First-principles data

optB88-vdW run on L12 trinickel aluminide, Li-on-Al substitution, 1 in 8 finished: density of states N(E) averaged over approximately EF ± 0.4 eV = 0.963 states/eV per atom, net μ_spin per cell = 6.594 μB, highest spin moment of any atom = 0.312 μB
TM run on Mg-Ti-Pd compound Mg2TiPd9 [P4/mmm], neutral Ti-on-Pd antisite defect (site 1 of 4), 48-atom cell finished: density of states N(E) averaged over approximately EF ± 0.4 eV = 0.744 states/eV per atom